At the r2SCAN level, YNbCoAu (space group Amm2) (-1.5% uniaxial strain parallel to [001]) shows a unit-cell parameter a of 4.037 Å, a lattice parameter b of 3.371 Å, a cell parameter along the c axis of 10.99 Å, a theoretical density of 9.721 g cm⁻³, a mean NN distance of 2.655 Å and a smallest first-neighbour distance of yttrium of 2.615 Å.
According to PBE, MoPd3Si4 (space group Pm) (at 8 GPa) has a unit-cell parameter a of 5.687 Å, a lattice parameter b of 3.100 Å, a cell parameter along the c axis of 6.475 Å, a theoretical density of 7.673 g cm⁻³, a mean NN distance of 2.462 Å and an average of the 6 shortest interatomic distances from the Mo site of 2.484 Å.